Y8Sb3Te4S (R-3m), Mn substituting for Sb, 1 in 6
functional: MS0
density of states N(E) averaged over approximately E_F ± 0.4 eV: 0.421 states/eV per atom

monoclinic Ga5InN5As (#8), neutral interstitial copper (Cu_i), 36-atom simulation cell, with respect to the elemental phases
functional: r2SCAN+D3(BJ)-ATM
formation energy E_f: 2.7 eV

tetragonal Ni4Ca2PAs3 (#115), selenium at the phosphorus position (Se_P), sublattice concentration 1/4
functional: DFT-LDA
density of states N(E) averaged over approximately E_F ± 0.4 eV: 0.581 states/eV per atom

tetragonal GaIn2Mg5(100) surface (#139), 8.9 Å thick film
functional: HSE06 hybrid DFT
remark: doubtful
density of states N(E) averaged over approximately E_F ± 0.2 eV: 0.334 states/eV per atom

rhombohedral AlZr2C(11-20) surface (#166), 9.9 Å thick film
functional: r2SCAN+SOC
WF: 3.0 eV

orthorhombic Al2InAs3(010) surface (#31), 12.4 Å thick film
functional: HLE17
ionization potential (IP): 6.2 eV

monoclinic FeNaGe2O6(001) surface (#15), 10.5 Å thick film
functional: r2SCAN+rVV10
remark: not the ground state
theoretical band-gap energy: 0.3 eV

tetragonal Cu4Au(110) surface (#139), 5.8 Å thick film
functional: DFT-LDA
WF: 5.2 eV

LaPdNi3B (P6/mmm), Co substituting for Ni, 1 in 18
functional: DFT-LDA
density of states N(E) averaged over approximately E_F ± 0.4 eV: 0.454 states/eV per atom

Sc2CF2, neutral F vacancy in a sheet, 35-atom cell
functional: GGA-PBEsol
height difference Δz between the highest and lowest atoms: 4.815 Å
average outward displacement of the defect's nearest neighbors: 0.127 Å
maximum host-atom displacement: 0.128 Å

tetragonal Ni3Co2(110) surface (#139), 5.2 Å thick film
functional: HSE06 hybrid DFT
remark: doubtful: the run may have ended in a false, metastable or unconverged electronic or spin state
WF: 4.4 eV

zinc blende Si0.5Ge0.5, rhodium at the silicon position (Rh_Si), sublattice concentration 1/16
functional: WC
remark: doubtful
cell spin magnetic moment: 0.442 μ_B
maximum site-projected spin moment: 0.148 μ_B

monoclinic BiCsN(010) surface (#12), 8.1 Å thick film
functional: r2SCAN meta-GGA
remark: doubtful: the cell, or its vacuum, may be too small for this result
specific surface energy: 0.2 J/m²

tetragonal Al2ScSi(100) surface (#119), 5.8 Å thick film
functional: GGA-PBEsol
specific surface energy: 1.4 J/m²

orthorhombic BaO8Cl2 (#70)
functional: HSE06 hybrid DFT
theoretical width of the largest electronic gap close to E_F: 8.005 eV
theoretical gap between the highest occupied and lowest unoccupied levels: 8.005 eV

tetragonal MnCuSrGe2(100) surface (#119), 4.2 Å thick film
functional: r2SCAN meta-GGA
remark: doubtful: it includes the strain energy of another functional's geometry
specific surface energy: 1.1 J/m²